First-principles data

When Pt on In's site in zinc-blende InP in F-43m is calculated with r²SCAN+rVV10 (remark: this charge state isn't settled), the nearest-neighbour Pt–P distance, charge state +2 is 2.32 angstrom, the Δr(Pt) from the lattice site, q = +2 is 0.00 angstrom, the nearest-neighbour Pt–P distance, charge state -1 is 2.32 angstrom and the Δr(Pt) from the lattice site, q = -1 is 0.03 angstrom.